When an aluminum interstitial in magnesium oxide (MgO) (net charge +1 e) is calculated with r2SCAN, the distance from Al to O (the 3 nearest O) is 1.80 Å, the stretching force constant between Al and O (the 3 nearest O) is 12.5 eV/Å², the distance from Al to Mg (the nearest Mg) is 2.23 Å and the stretching force constant between Al and Mg (the nearest Mg) is 15.4 eV/Å².